Calculated properties

At the HSE06 ΔSCF on r²SCAN geometries level, an In atom (with a share of the trapped electrons; neighbours O at 2.23, 2.43, 2.44 and 2.44 Å; nearest metal Ga at 3.04 Å; 2.01 Å from the defect) at an O vacancy holding one H (charge -1; as H on metal; the missing O was bonded to 1 In and 2 Ga; nearest metals Ga at 1.9 Å, In at 2.0 Å, Ga at 2.4 Å, Ga at 3.4 Å and Ga at 3.6 Å) in amorphous In-Ga oxide (In:Ga = 1:5) (remark: not checked against measurements; a learned potential made the glass; metals trap two of the electrons, and in HSE06 such forms are almost never as stable as charge +1; without the cell's charged background, about 0.2 eV higher per unit of positive charge) shows a core-level In 3d binding-energy shift (relative to its element's mean in the defect-free film) of -0.70 eV.

At the r²SCAN ΔSCF on HSE06 geometries level, an In atom (bonded to 4 O at 2.08 to 2.16 Å and 1 F at 2.30 Å; bonded to the added F; 0.6 Å into the amorphous Al2O3 from the interface) at an O vacancy with added F (charge +1; 2.3 Å into the amorphous Al2O3 from the interface) in a stack of a-Al₂O₃ on a-InGaZnO₄ (remark: atoms' shifts narrowly missed their lab check; one small model of the interface) shows a core-level In 3d binding-energy shift (relative to the same atom without the defect) of 0.43 eV.

According to LAK ΔSCF on r²SCAN geometries, a metal with a share of the trapped electrons at an O vacancy holding one H (charge -1; with two electrons trapped on metals) in amorphous In-Ga-Zn oxide (In:Ga:Zn = 1:3:2) (remark: not checked against measurements; a learned potential made the glass; without the cell's charged background, about 0.2 eV higher per unit of positive charge; some sites may ionize in a larger cell; some sites include a lasting rearrangement of the glass; most sites are probably less stable than at charge +1) has a core-level In 3d binding-energy shift (relative to its element's mean in the defect-free film, mean over 10 sites where that is In) of -0.45 eV, a core-level In 3d binding-energy shift (relative to its element's mean in the defect-free film, lowest of 10 sites where that is In) of -0.95 eV, a core-level In 3d binding-energy shift (relative to its element's mean in the defect-free film, highest of 10 sites where that is In) of -0.16 eV, a core-level In 3d binding-energy shift (relative to its element's mean in the defect-free film, mean over the 3 sites where it's bonded to 3 O) of -0.47 eV and a core-level In 3d binding-energy shift (relative to its element's mean in the defect-free film, mean over the 7 sites where it's bonded to 4 O) of -0.45 eV.

At the r²SCAN ΔSCF level, an In atom (with a share of the trapped electrons; neighbours O at 2.14, 2.19, 2.25, 2.32 and 2.40 Å; nearest metal Zn at 2.73 Å; 2.82 Å from the defect) at interstitial H (charge -1; as a hydroxyl; nearest metals Zn at 2.4 Å, Zn at 2.6 Å, In at 2.8 Å, In at 2.8 Å and In at 2.9 Å) in a-InGaZnO₄ (remark: not checked against measurements; a learned potential made the glass; it may ionize in a larger cell; metals trap two of the electrons, and in HSE06 such forms are almost never as stable as charge +1; without the cell's charged background, about 0.2 eV higher per unit of positive charge) shows a core-level In 3d binding-energy shift (relative to its element's mean in the defect-free film) of -0.78 eV.

At the LAK ΔSCF on r²SCAN geometries level, an In atom (neighbours O at 2.07, 2.13, 2.15, 2.16, 2.24 and 2.37 Å; nearest metal Zn at 2.94 Å; 2.81 Å from the defect) at interstitial H (charge +1; as a hydroxyl; nearest metals In at 2.5 Å, In at 2.6 Å, In at 2.8 Å, Ga at 3.1 Å and In at 3.1 Å) in amorphous 4:1:1 indium-gallium-zinc oxide (remark: not checked against measurements; a learned potential made the glass; without the cell's charged background, about 0.2 eV higher per unit of positive charge) shows a core-level In 3d binding-energy shift (relative to its element's mean in the defect-free film) of 0.14 eV.

According to r²SCAN ΔSCF, an In atom (with a share of the trapped electrons; neighbours O at 2.10, 2.14 and 2.14 Å; nearest metal Zn at 2.54 Å; 4.03 Å from the defect) at interstitial H (charge -1; as a hydroxyl; nearest metals Zn at 2.4 Å, In at 2.5 Å, Zn at 2.7 Å, Zn at 2.7 Å and In at 2.9 Å) in amorphous In-Ga-Zn oxide (In:Ga:Zn = 2:1:2) (remark: not checked against measurements; a learned potential made the glass; metals trap two of the electrons, and in HSE06 such forms are almost never as stable as charge +1; includes a lasting rearrangement of the glass; without the cell's charged background, about 0.2 eV higher per unit of positive charge) has a core-level In 3d binding-energy shift (relative to its element's mean in the defect-free film) of -0.52 eV.

At the LAK ΔSCF on r²SCAN geometries level, an In atom (neighbours O at 2.00, 2.06, 2.11 and 2.23 Å; nearest metal In at 3.28 Å; 2.29 Å from the defect) at an O vacancy (charge +2; the missing O was bonded to 4 In; nearest metals In at 2.1 Å, In at 2.3 Å, In at 2.7 Å, In at 2.9 Å and In at 3.2 Å) in amorphous 10:1:1 indium-gallium-zinc oxide (remark: not checked against measurements; a learned potential made the glass; without the cell's charged background, about 0.2 eV higher per unit of positive charge) shows a core-level In 3d binding-energy shift (relative to its element's mean in the defect-free film) of 0.59 eV.

At the HSE06 ΔSCF on r²SCAN geometries level, the nearest metal to an H on metal at an O vacancy holding one H (charge +1) in amorphous 3:2:1 indium-gallium-zinc oxide (remark: not checked against measurements; a learned potential made the glass; without the cell's charged background, about 0.2 eV higher per unit of positive charge; some sites include a lasting rearrangement of the glass) shows a core-level In 3d binding-energy shift (relative to its element's mean in the defect-free film, mean over 5 sites where that is In) of 0.18 eV, a core-level In 3d binding-energy shift (relative to its element's mean in the defect-free film, lowest of 5 sites where that is In) of -0.03 eV and a core-level In 3d binding-energy shift (relative to its element's mean in the defect-free film, highest of 5 sites where that is In) of 0.85 eV.

At the r²SCAN ΔSCF on HSE06 geometries level, an In atom (bonded to 4 P at 2.55 to 2.56 Å; 6.7 Å into the InP from the interface) in a stack of epitaxial In₀.₅Ga₀.₅As constrained to the in-plane lattice of its InP(001) substrate (remark: atoms' shifts narrowly missed their lab check; one small model of the interface; the alloy is an ordered stand-in; includes this model's interface dipole) shows a core-level In 3d binding-energy shift (relative to the mean line inside the In0.5Ga0.5As) of 0.15 eV.

According to HSE06 ΔSCF on r²SCAN geometries, an In atom (neighbours O at 2.15, 2.15, 2.17, 2.21, 2.22 and 2.44 Å; nearest metal In at 3.24 Å; 2.68 Å from the defect) at interstitial H (charge +1; as a hydroxyl; nearest metals Zn at 2.3 Å, In at 2.6 Å, In at 2.7 Å, In at 2.7 Å and Zn at 3.0 Å) in amorphous 5:1:3 indium-gallium-zinc oxide (remark: not checked against measurements; a learned potential made the glass; without the cell's charged background, about 0.2 eV higher per unit of positive charge) has a core-level In 3d binding-energy shift (relative to its element's mean in the defect-free film) of 0.27 eV.

According to r²SCAN ΔSCF, an In atom (neighbours O at 2.07, 2.08, 2.12, 2.21, 2.29 and 2.41 Å; nearest metal In at 3.18 Å) in amorphous 2:1:1 indium-gallium-zinc oxide (defect-free, quenched sample 5) (remark: not checked against measurements; a learned potential made the glass) has a core-level In 3d binding-energy shift (relative to its element's mean in the defect-free film) of -0.21 eV.

According to r²SCAN ΔSCF, an In atom (neighbours O at 2.09, 2.11, 2.12, 2.15 and 2.20 Å; nearest metal Zn at 3.01 Å; 2.45 Å from the defect) at an O vacancy (charge +2; the missing O was bonded to 2 In and 1 Ga; nearest metals In at 2.2 Å, In at 2.5 Å, Ga at 3.0 Å, Ga at 3.1 Å and In at 3.3 Å) in amorphous In-Ga-Zn oxide (In:Ga:Zn = 3:1:2) (remark: not checked against measurements; a learned potential made the glass; includes a lasting rearrangement of the glass; without the cell's charged background, about 0.2 eV higher per unit of positive charge) has a core-level In 3d binding-energy shift (relative to its element's mean in the defect-free film) of 0.48 eV.

At the r²SCAN ΔSCF level, an In atom (with a share of the trapped electrons; neighbours O at 2.13, 2.17, 2.20 and 2.63 Å; nearest metal In at 2.92 Å; 4.36 Å from the defect) at interstitial H (charge -1; as a hydroxyl; nearest metals Ga at 2.4 Å, Zn at 2.6 Å, In at 2.8 Å, In at 2.9 Å and Ga at 3.2 Å) in amorphous 1:4:1 indium-gallium-zinc oxide (remark: not checked against measurements; a learned potential made the glass; metals trap two of the electrons, and in HSE06 such forms are almost never as stable as charge +1; without the cell's charged background, about 0.2 eV higher per unit of positive charge) shows a core-level In 3d binding-energy shift (relative to its element's mean in the defect-free film) of -0.69 eV.

According to PBEsol ΔSCF on HSE06 geometries, an In atom (bonded to 5 O at 2.04 to 2.30 Å; 2.8 Å from the defect's centre; 2.4 Å into the amorphous InGa3Zn2O8 from the interface) at an O vacancy with added 2 H (charge +2; 0.9 Å into the amorphous InGa3Zn2O8 from the interface) in a stack of a-Al₂O₃ on a-InGa₃Zn₂O₈ (remark: atoms' shifts narrowly missed their lab check; one small model of the interface; includes a wider rearrangement of the stack) has a core-level In 3d binding-energy shift (relative to the mean line inside the amorphous InGa3Zn2O8 without the defect) of 0.34 eV, an initial-state part of the In 3d shift (relative to the mean line inside the amorphous InGa3Zn2O8 without the defect) of 0.32 eV and a final-state (screening) part of the In 3d shift (relative to the mean line inside the amorphous InGa3Zn2O8 without the defect) of 0.02 eV.

At the HSE06 ΔSCF level, an In atom (bonded to 4 O at 2.03 to 2.49 Å and 1 N at 2.09 Å; bonded to the added N; at the interface) at an O vacancy with added N (charge -1; 0.9 Å into the amorphous InGaZnO4 from the interface) in a stack of a-SiO₂ on a-InGaZnO₄ (remark: atoms' shifts narrowly missed their lab check; one small model of the interface) shows a core-level In 3d binding-energy shift (relative to the same atom without the defect) of -0.93 eV.

According to r²SCAN ΔSCF, an In atom (with a share of the trapped electrons; neighbours O at 2.09, 2.12 and 2.28 Å; nearest metal Zn at 2.53 Å; 2.9 Å from the defect) at interstitial H (charge -1; as a hydroxyl; nearest metals Zn at 2.6 Å, Zn at 2.6 Å, Ga at 2.6 Å, Ga at 2.6 Å and In at 2.9 Å) in amorphous 1:1:2 indium-gallium-zinc oxide (remark: not checked against measurements; a learned potential made the glass; metals trap two of the electrons, and in HSE06 such forms are almost never as stable as charge +1; includes a lasting rearrangement of the glass; without the cell's charged background, about 0.2 eV higher per unit of positive charge) has a core-level In 3d binding-energy shift (relative to its element's mean in the defect-free film) of -0.25 eV.

According to LAK ΔSCF on r²SCAN geometries, an In atom (with a share of the trapped electrons; neighbours O at 2.09, 2.22, 2.23 and 2.31 Å; nearest metal In at 2.80 Å; 2.11 Å from the defect) at an O vacancy holding one H (charge -1; as H on metal; the missing O was bonded to 3 In; nearest metals In at 2.1 Å, In at 2.1 Å, In at 2.3 Å, In at 3.5 Å and Zn at 3.5 Å) in amorphous indium zinc oxide with an atomic In:Zn ratio of 1:5 (remark: not checked against measurements; a learned potential made the glass; it may ionize in a larger cell; metals trap two of the electrons, and in HSE06 such forms are almost never as stable as charge +1; without the cell's charged background, about 0.2 eV higher per unit of positive charge) has a core-level In 3d binding-energy shift (relative to its element's mean in the defect-free film) of -0.58 eV.

At the LAK ΔSCF on r²SCAN geometries level, an In atom (with a share of the trapped electrons; neighbours O at 2.10, 2.16, 2.28 and 2.45 Å; nearest metal Ga at 2.55 Å; 4.36 Å from the defect) at an O vacancy holding one H (charge -1; as H on metal; the missing O was bonded to 1 In, 1 Ga and 1 Zn; nearest metals In at 2.0 Å, Zn at 2.1 Å, Ga at 2.6 Å, Ga at 3.2 Å and Zn at 3.5 Å) in amorphous 1:2:1 indium-gallium-zinc oxide (remark: not checked against measurements; a learned potential made the glass; metals trap two of the electrons, and in HSE06 such forms are almost never as stable as charge +1; includes a lasting rearrangement of the glass; without the cell's charged background, about 0.2 eV higher per unit of positive charge) shows a core-level In 3d binding-energy shift (relative to its element's mean in the defect-free film) of -0.37 eV.

According to LAK ΔSCF on r²SCAN geometries, an In atom (with a share of the trapped electrons; neighbours O at 2.16, 2.20, 2.27, 2.36 and 2.44 Å; nearest metal Zn at 3.07 Å; 1.9 Å from the defect) at an O vacancy (charge 0; the missing O was bonded to 2 In and 1 Zn; nearest metals Zn at 1.6 Å, In at 1.9 Å, In at 2.3 Å, Zn at 2.7 Å and Zn at 3.1 Å) in amorphous indium zinc oxide with an atomic In:Zn ratio of 1:3 (remark: not checked against measurements; a learned potential made the glass; it may ionize in a larger cell) has a core-level In 3d binding-energy shift (relative to its element's mean in the defect-free film) of -0.44 eV.

At the LAK ΔSCF on r²SCAN geometries level, an In atom (neighbours O at 2.02, 2.07, 2.09, 2.23 and 2.37 Å; nearest metal Ga at 3.28 Å; 2.66 Å from the defect) at interstitial H (charge +1; as a hydroxyl; nearest metals Ga at 2.4 Å, In at 2.6 Å, In at 2.7 Å, In at 3.0 Å and Ga at 3.3 Å) in amorphous 2:2:1 indium-gallium-zinc oxide (remark: not checked against measurements; a learned potential made the glass; includes a lasting rearrangement of the glass; without the cell's charged background, about 0.2 eV higher per unit of positive charge) shows a core-level In 3d binding-energy shift (relative to its element's mean in the defect-free film) of 0.38 eV.

At the LAK ΔSCF on r²SCAN geometries level, an In atom (with a share of the trapped electrons; neighbours O at 2.09, 2.20, 2.20 and 2.26 Å; nearest metal Zn at 2.61 Å; 4.48 Å from the defect) at interstitial H (charge -1; as a hydroxyl; nearest metals Zn at 2.4 Å, Zn at 2.4 Å, Zn at 2.6 Å, Ga at 2.7 Å and Ga at 2.8 Å) in amorphous 1:3:6 indium-gallium-zinc oxide (remark: not checked against measurements; a learned potential made the glass; metals trap two of the electrons, and in HSE06 such forms are almost never as stable as charge +1; includes a lasting rearrangement of the glass; without the cell's charged background, about 0.2 eV higher per unit of positive charge) shows a core-level In 3d binding-energy shift (relative to its element's mean in the defect-free film) of -0.23 eV.

At the PBEsol ΔSCF on HSE06 geometries level, an In atom (bonded to 3 As at 2.67 to 2.72 Å and 1 In at 3.08 Å; 2.2 Å from the defect's centre; 6.1 Å into the In0.5Ga0.5As from the interface) at an As vacancy (charge +1; 4.8 Å into the In0.5Ga0.5As from the interface) in a stack of Al₂O₃ on the cation-terminated In₀.₅Ga₀.₅As(001) surface (remark: atoms' shifts narrowly missed their lab check; one small model of the interface; the alloy is an ordered stand-in) shows a core-level In 3d binding-energy shift (relative to the same atom without the defect) of 0.13 eV, an initial-state part of the In 3d shift (relative to the same atom without the defect) of 0.25 eV and a final-state (screening) part of the In 3d shift (relative to the same atom without the defect) of -0.12 eV.

At the r²SCAN ΔSCF level, a vacancy of In in zinc-blende InP (F-43m) (charge -3, atom: In with 4 P at 2.52 to 2.60 Å, 4.0 Å from the defect) (remark: such values missed their lab check, which had only other elements; one k-point can split like atoms by about 0.3 eV) shows a core-level In 3d binding-energy shift (relative to the perfect crystal) of -0.86 eV, an initial-state part of the In 3d shift (relative to the perfect crystal) of -0.85 eV and a final-state (screening) part of the In 3d shift (relative to the perfect crystal) of -0.01 eV.

At the HSE06 ΔSCF on r²SCAN geometries level, an In atom (neighbours O at 2.08, 2.16, 2.17, 2.21 and 2.26 Å; H at 1.98 Å; nearest metal In at 3.30 Å; 1.98 Å from the defect) at an O vacancy holding one H (charge +1; as H on metal; the missing O was bonded to 3 In; nearest metals In at 2.0 Å, In at 2.2 Å, In at 2.5 Å, In at 3.2 Å and In at 3.7 Å) in a-In₂O₃ (remark: not checked against measurements; a learned potential made the glass; without the cell's charged background, about 0.2 eV higher per unit of positive charge) shows a core-level In 3d binding-energy shift (relative to its element's mean in the defect-free film) of -0.18 eV.

At the r²SCAN ΔSCF level, an In atom (with a share of the trapped electrons; neighbours O at 2.10, 2.17, 2.40 and 2.64 Å; nearest metal In at 3.02 Å; 4.35 Å from the defect) at interstitial H (charge -1; as a hydroxyl; nearest metals Ga at 2.4 Å, Ga at 2.4 Å, Ga at 2.6 Å, In at 2.9 Å and In at 3.1 Å) in amorphous indium gallium oxide with an atomic In:Ga ratio of 1:1 (remark: not checked against measurements; a learned potential made the glass; it may ionize in a larger cell; metals trap two of the electrons, and in HSE06 such forms are almost never as stable as charge +1; includes a lasting rearrangement of the glass; without the cell's charged background, about 0.2 eV higher per unit of positive charge) shows a core-level In 3d binding-energy shift (relative to its element's mean in the defect-free film) of -0.56 eV.

According to HSE06 ΔSCF on r²SCAN geometries, an In atom (neighbours O at 2.07, 2.07, 2.11, 2.16 and 2.36 Å; nearest metal Zn at 3.11 Å; 2.34 Å from the defect) at an O vacancy (charge +2; the missing O was bonded to 4 In; nearest metals In at 2.0 Å, In at 2.1 Å, In at 2.3 Å, In at 2.6 Å and In at 3.4 Å) in amorphous indium zinc oxide with an atomic In:Zn ratio of 2:1 (remark: not checked against measurements; a learned potential made the glass; without the cell's charged background, about 0.2 eV higher per unit of positive charge) has a core-level In 3d binding-energy shift (relative to its element's mean in the defect-free film) of 0.21 eV.

According to r²SCAN ΔSCF, an In atom (with a share of the trapped electrons; neighbours O at 2.19, 2.21, 2.22 and 2.33 Å; nearest metal In at 3.25 Å; 2.2 Å from the defect) at an O vacancy (charge 0; the missing O was bonded to 2 In and 1 Ga; nearest metals In at 2.2 Å, In at 2.3 Å, Ga at 2.9 Å, In at 3.0 Å and Zn at 3.4 Å) in amorphous In-Ga-Zn oxide (In:Ga:Zn = 2:3:1) (remark: not checked against measurements; a learned potential made the glass; it may ionize in a larger cell) has a core-level In 3d binding-energy shift (relative to its element's mean in the defect-free film) of -1.17 eV.

At the HSE06 ΔSCF on r²SCAN geometries level, a metal with a share of the trapped electrons at interstitial H (charge -1; with two electrons trapped on metals) in amorphous indium zinc oxide with an atomic In:Zn ratio of 5:1 (remark: not checked against measurements; a learned potential made the glass; without the cell's charged background, about 0.2 eV higher per unit of positive charge; most sites may ionize in a larger cell; most sites include a lasting rearrangement of the glass; most sites are probably less stable than at charge +1) shows a core-level In 3d binding-energy shift (relative to its element's mean in the defect-free film, mean over 13 sites where that is In) of -0.45 eV, a core-level In 3d binding-energy shift (relative to its element's mean in the defect-free film, lowest of 13 sites where that is In) of -0.80 eV, a core-level In 3d binding-energy shift (relative to its element's mean in the defect-free film, highest of 13 sites where that is In) of -0.12 eV, a core-level In 3d binding-energy shift (relative to its element's mean in the defect-free film, mean over the 4 sites where it's bonded to 3 O) of -0.38 eV, a core-level In 3d binding-energy shift (relative to its element's mean in the defect-free film, mean over the 3 sites where it's bonded to 4 O) of -0.58 eV and a core-level In 3d binding-energy shift (relative to its element's mean in the defect-free film, mean over the 6 sites where it's bonded to 5 O) of -0.43 eV.

At the r²SCAN ΔSCF level, an In atom (neighbours O at 2.12, 2.19, 2.21, 2.24 and 2.30 Å; H at 1.83 Å; nearest metal Ga at 3.14 Å; 1.83 Å from the defect) at interstitial H (charge -1; as H on metal; nearest metals In at 1.8 Å, In at 2.1 Å, Zn at 2.5 Å, Ga at 2.5 Å and Zn at 3.2 Å) in amorphous 4:2:3 indium-gallium-zinc oxide (remark: not checked against measurements; a learned potential made the glass; usually not the lowest form at this charge; without the cell's charged background, about 0.2 eV higher per unit of positive charge) shows a core-level In 3d binding-energy shift (relative to its element's mean in the defect-free film) of -0.26 eV.

According to HSE06 ΔSCF, an In atom (bonded to 5 O at 2.06 to 2.38 Å; 3.8 Å from the defect's centre; 5.0 Å into the amorphous In3GaZn2O8 from the interface) at an O vacancy with added 2 H (charge +4; 2.0 Å into the amorphous In3GaZn2O8 from the interface) in a stack of amorphous Al2O3 on amorphous In3GaZn2O8 (remark: atoms' shifts narrowly missed their lab check; one small model of the interface; includes a wider rearrangement of the stack; the passivant doesn't stay bonded at the defect) has a core-level In 3d binding-energy shift (relative to the same atom without the defect) of 1.47 eV.

According to HSE06 ΔSCF, an In atom (bonded to 5 O at 2.04 to 2.50 Å; 4.6 Å into the amorphous InGaZn4O7 from the interface) in a stack of a-Al₂O₃ on a-InGaZn₄O₇ (remark: atoms' shifts narrowly missed their lab check; one small model of the interface) has a core-level In 3d binding-energy shift (relative to the mean line inside the amorphous InGaZn4O7) of 0.46 eV.

At the LAK ΔSCF on r²SCAN geometries level, an In atom (with a share of the trapped electrons; neighbours O at 2.17, 2.18, 2.19, 2.49 and 2.53 Å; nearest metal Zn at 2.98 Å; 1.95 Å from the defect) at an O vacancy (charge 0; the missing O was bonded to 2 In and 2 Zn; nearest metals Zn at 1.6 Å, In at 2.0 Å, Zn at 2.1 Å, In at 2.3 Å and Zn at 3.4 Å) in amorphous In-Zn oxide (In:Zn = 1:1) (remark: not checked against measurements; a learned potential made the glass; it may ionize in a larger cell) shows a core-level In 3d binding-energy shift (relative to its element's mean in the defect-free film) of -0.07 eV.